DFT results

## interface model of orthorhombic Hf0.5Zr0.5O2(100) on a-SiO2, O atom (bonded to 3 Si at 1.75 to 1.87 Å; 1.7 Å from the defect's centre; 4.4 Å into the amorphous SiO2 from the interface) at an O vacancy (charge +2; 5.7 Å into the amorphous SiO2 from the interface) in a stack
HSE06 hybrid DFT results
remark: one small model of the interface; the alloy is an ordered stand-in; includes a wider rearrangement of the stack
intrinsic-atomic-orbital (IAO) charge of O (ground state): -0.84 e

## HfO2 on Si(001), O atom (bonded to 1 Si at 1.64 Å and 2 Hf at 2.26 to 2.39 Å; 3.0 Å from the defect's centre; 1.4 Å into the amorphous HfO2 from the interface) at an O vacancy with added F (charge +1; 0.5 Å into the amorphous HfO2 from the interface) in a stack
HSE06 hybrid DFT results
remark: one small model of the interface
intrinsic-atomic-orbital (IAO) charge of O (ground state): -0.88 e